According to HSE06, Ca2Mg(CO3)3 (P31c) has a calculated Eg^dir of 7.16 eV.
According to HSE06, S12A7 (Sr₁₂Al₁₄O₃₃) (P1, triclinic) has a calculated Eg^dir of 4.03 eV.
At the HSE06 level, Mo₄Pr₂O₁₅ (P1̄, triclinic) (remark: 4f levels left out) shows a calculated Eg^dir of 4.80 eV.
According to r2SCAN+rVV10, Sc₂YLaTe₆ (P2₁/c, monoclinic) has a calculated Eg^dir of 0.60 eV.